compound & symmetry & theory & result \\
\hline
GaRhF6 & P-31m & r2SCAN meta-GGA & atomic volume 14.1 Å³ per atom \\
KLaNiN$_{2}$ & Cmce & r2SCAN meta-GGA & density ρ 4.70 g/cm^3; energy relative to competing phases 120 meV/atom; atomization energy per atom 4.39 eV atom⁻¹ \\